{"compound": "La3AlO", "space_group": "Cmcm, #63", "method": "PBEsol", "density of states N(E) averaged over approximately EF ± 0.4 eV [states/eV per atom]": 0.876}
{"compound": "HfTi4C5", "space_group": "R-3m", "system": "neutral C vacancy (site 3 of 3), 40-atom cell, from the pure elements", "method": "r2SCAN+SOC", "remark": "doubtful: it includes the strain energy of another functional's geometry", "formation energy E_f [eV]": 1.20}
{"compound": "IrZn2Ge", "space_group": "P6_3/mmc, #194", "system": "(0001)-oriented surface, thickness t = 16.4 Å", "method": "PBEsol", "density of states N(E) averaged over approximately EF ± 0.2 eV [states/eV per atom]": 0.208}
{"compound": "Co6PtNi2Al3", "space_group": "C2/m, #12", "system": "neutral vacancy on the nickel sublattice, 24-site supercell", "method": "HSE06", "remark": "doubtful: the cells may be in different spin or electronic states, so their differences needn't come from the stated change", "density of states N(E) averaged over approximately EF ± 0.4 eV [states/eV per atom]": 0.281, "spin polarisation in the vicinity of the Fermi level [%]": -10.94, "net spin magnetic moment per cell [μB]": 22.1, "largest atomic spin magnetic moment [μB]": 1.795}
{"compound": "YInSe3", "space_group": "P21/m", "system": "(010) surface, 4.1 Å film", "method": "HSE06", "⟨dNN⟩ [Å]": 2.665, "distance between the top and bottom atomic planes of the slab [Å]": 3.103, "minimum atomic pair distance r_min [Å]": 2.562}
{"compound": "germanium(II) oxide", "space_group": "Pmn2_1, #31", "method": "r2SCAN+rVV10", "a-axis lattice constant [Å]": 2.962, "cell parameter along the b axis [Å]": 4.491, "unit-cell edge length c [Å]": 4.608, "D_calc [g cm⁻³]": 4.801, "⟨dNN⟩ [Å]": 1.921, "avg. interlayer spacing [Å]": 4.491}
{"compound": "silver(I) chloride", "space_group": "R3m, #160", "system": "(11-20)-oriented surface, thickness t = 4.2 Å", "method": "HISS", "E_vac − E_CBM [eV]": 3.36, "experiment": "AgCl (Fm-3m): electron affinity 3 eV"}
{"compound": "TiAg3Zn12", "space_group": "P4/mmm, #123", "method": "HSE06", "density of states N(E) averaged over approximately EF ± 0.4 eV [states/eV per atom]": 0.279}
{"compound": "CaAgF3", "space_group": "R3c, #161", "system": "(11-20)-oriented surface, thickness t = 5.9 Å", "method": "HSE06", "theoretical band gap [eV]": 4.42}
{"compound": "Zr8Au", "space_group": "I4/mmm", "system": "(001) surface, 4.2 Å film", "method": "MACE-MPA-0 (machine-learned potential)", "surface energy γ [J m⁻²]": 1.43}
{"compound": "Ba4SrAu", "space_group": "P2_1/m, #11", "system": "(010)-oriented surface, thickness t = 16.7 Å", "method": "r2SCAN", "surface energy γ [J m⁻²]": 0.33}
{"compound": "CuPbF6", "space_group": "P-1, #2", "system": "neutral lead antisite on the copper site, 32-site supercell", "method": "LDA+U", "theoretical E_gap (HOMO-LUMO) [eV]": 0.000}